- Li4Y3Ge4 (Immm): r²SCAN formation energy from the elements -0.77 eV atom⁻¹
- PbMgS2 (P3m1), at 4 GPa: r²SCAN volume strain εV -7.959 %
- Fe2SmC2 (I4/mmm), -1.5% equibiaxial strain in (100): r²SCAN density of electronic states g(E) within roughly 0.2 eV on either side of the Fermi level 0.937 states/eV per atom, spin polarisation of the electronic states near the Fermi level 66.22 %, maximum local spin moment 5.279 μ_B
- cubic VCaO3 (Pm-3m): SCAN density of electronic states g(E) within roughly 0.2 eV on either side of the Fermi level 0.304 states/eV per atom, spin polarisation of the electronic states near the Fermi level 67.33 %
- B4N2PAs (Cm): HSE06 (remark: doubtful: it includes the strain energy of another functional's geometry) formation energy from the elements -0.11 eV atom⁻¹
- AuZrSb (Pnma): r²SCAN (remark: without LO-TO splitting) highest-frequency Γ mode without LO–TO splitting 184 cm-1
- LiNi4Hf (F-43m): LDA density of electronic states g(E) within roughly 0.2 eV on either side of the Fermi level 0.832 states/eV per atom
- Ti2MgSrN4 (P4mm): MACE-MPA-0+D3(BJ) (machine-learned potential) lowest zone-centre optic mode frequency (negative when imaginary) -215.3 cm-1